PET-MAD-S 1.6 (machine-learned potential) predicts that the (001) surface plane of pyrite-type platinum diantimonide (Pa3̄) (6.5 Å thick layer) has a surface energy of 0.90 J/m². r2SCAN+rVV10 gives the neutral O interstitial (Oᵢ) in SnTiS₄ (P3m1) (vs. pure elements, 24 atoms/cell) (remark: doubtful: it includes the strain energy of another functional's geometry) a defect formation energy of -1.01 eV. DFT-PBEsol predicts that ordered Sn₀.₂₅Ge₀.₅Si₀.₂₅O₂ (Cmm2) has a lattice constant a of 6.243 Å, a lattice constant b of 6.354 Å and a lattice constant c of 5.851 Å. SCAN gives NbTa₂Ti₃C₆ (P2/m) (remark: doubtful: it includes the strain energy of another functional's geometry) an energy of mixing from TiTaC2 and TiNbC2 in the P2/m structure of -0.849 meV/atom. optB86b-vdW predicts that InTl₃S₄ (I422) has an energy of formation of -0.28 eV per atom. DFT-r2SCAN gives the (11-20) surface of delafossite LaCuO2 (R-3m) (9.6 Å film) a surface energy of 0.84 J/m². SevenNet-l3i5 (machine-learned potential) gives a neutral N interstitial in EuCo2Al9 (P6/mmm) (24-atom cell, from the pure elements) a defect formation energy of -1.10 eV. DFT-PBEsol gives the (112̄0) surface plane of ordered GaP₀.₅As₀.₅ (P3m1) (5.9 Å thick layer) an ionization potential of 5.46 eV. PBE+D3(BJ) predicts that a two-dimensional crystal of WNbTe₄ (Cm) (number of layers: 1) has a work function of 4.89 eV. revPBE predicts that NiMnZr₁₂Te₄ (P6̄2m) (remark: doubtful: it includes the strain energy of another functional's geometry) has an energy of formation of -0.51 eV per atom. DFT-PBEsol predicts that the (010) surface plane of CaMgSi (calcium magnesium silicide) (Pnma) (11.0 Å thick layer) has an ionization potential of 3.47 eV. PBE+D3(BJ) predicts that a two-dimensional crystal of NbSe₂ (niobium(IV) selenide) (P6₃/mmc) (2 ML) (remark: doubtful) has a work function of 5.54 eV. PW91 gives the (112̄0) surface plane of SnGe₂SeTe₂ (P3m1) (8.4 Å thick layer) an ionization potential of 4.84 eV. AM05 gives SiSn (R3m) a density of states within about 0.4 eV of the Fermi level of 0.132 states/eV per atom. PW91 gives the (010) surface of Nb3TiO8 (Cmmm) (6.9 Å film) a density of states within about 0.2 eV of the Fermi level of 0.691 states/eV per atom. MACE-MPA-0 (machine-learned potential) predicts that the (001) surface of AlTaO4 (C2/m) (18.6 Å film) has a surface energy of 0.77 J/m². EAM (force field) predicts that the (001) surface plane of FeMo₂ (Fmmm) (12.9 Å thick layer) has a surface energy of 2.41 J/m². DFT-PBE gives B₆N₃SbP₂ (P31m) a density of states within about 0.4 eV of the Fermi level of 0.057 states/eV per atom and a highest zone-centre vibration of the computed cell of 934.2 cm⁻¹. DFT-PBE gives Ga6P5N (P31m) a bulk modulus of 86 GPa. HSE06@PBE predicts that HgCd₂Te₃ (I4̄m2) has a calculated widest gap near the Fermi level of 0.977 eV and a calculated gap between filled and empty levels of 0.977 eV. DFT-PBEsol predicts that the neutral Li interstitial (Liᵢ) in YNbO₄ (yttrium orthoniobate) (P2/c) (24 atoms per supercell) has a largest shift of a host atom of 0.083 Å. DFT-PBE gives a (001) film of TiAl2 (about 12 Å thick, with Pt for the outermost Al) a work function of 3.91 eV. DFT-r2SCAN predicts that alpha-tin(II) sulfide has a calculated widest gap near the Fermi level of 1.165 eV and a calculated gap between filled and empty levels of 1.165 eV. When it is measured, the band gap is 1.1 eV (orthorhombic, approximate). PBE+D3(BJ) gives a film with its surfaces parallel to the (110) planes of LiZnP (lithium zinc phosphide) (around 14 angstroms thick, outermost lithium swapped out for copper) an electron affinity of 4.27 eV.